{"compound": "AlN", "space_group": "P6₃mc, no. 186", "system": "wurtzite-type, sheared along [1-100] on (0001) with the remaining stresses relaxed to zero", "method": "r2SCAN", "length of the most stretched Al–N bond at 0% shear strain [angstrom]": 1.887, "length of the most stretched Al–N bond at 1.4% shear strain [angstrom]": 1.890, "length of the most stretched Al–N bond at 3.5% shear strain [angstrom]": 1.896, "length of the most stretched Al–N bond at 7% shear strain [angstrom]": 1.907, "length of the most stretched Al–N bond at 10.5% shear strain [angstrom]": 1.917, "length of the most stretched Al–N bond at 14% shear strain [angstrom]": 1.929}